Simulation summary

Within r2SCAN+rVV10, hexagonal CaZnOS (#186) is found to have an E_f of -2.12 eV atom⁻¹.

Cr on Ag's site in Ag2CdSnSeS3 (Cm) was studied in r2SCAN+rVV10, against HSE06's band edges, where its depth of the donor charge transition level from the CBM equals 0.18 eV, its deepest defect energy level (above the VBM or below the CBM, whichever is closer) equals 0.18 eV, its peak emission energy E_em of the defect equals 0.78 eV and its defect capture barrier E_b (classical) equals 0.88 eV.